compound  symmetry  functional  result
YAuGa  Pnma  r²SCAN  shear modulus 54 GPa; Young's modulus 137 GPa
orthorhombic Li₂CdSnSe₄(110)  Pmn2₁  r2SCAN+rVV10  surface energy 0.37 J/m²